First-principles data

[r²SCAN] MnAl₂Si (No. 194), anion: Si: ΔE_hydrolysis (to SiH₄) = -2.74 eV per H₂O